Computed values

At the learned potential, on a structure that it relaxed and DFT didn't level, the (001) surface of Ru3Ga (space group C2) shows an adsorption energy of CO predicted by a machine-learned interatomic potential on its own optimized structure, with no DFT optimization of -2.02 eV.

At the r2SCAN meta-GGA level, the Ru3Mn (10-13) surface (space group P6_3/mmc, No. 194) shows a workfunction of 4.39 eV.

According to HSE06 hybrid DFT, Al2Be7C2N4 (space group R-3c, No. 167) has a calculated electronic band gap of 4.11 eV.

According to rev-vdW-DF2, Ga8SbBr8Cl7 (space group P1, No. 1) has a density of 3.65 g cm⁻³.